According to RPBE, ZrCe3O8 [Pm-3m] (remark: doubtful: it includes the strain energy of another functional's geometry) has an energy of mixing from CeO2 and ZrO2 in the Fm-3m structure of 30.71 meV/atom.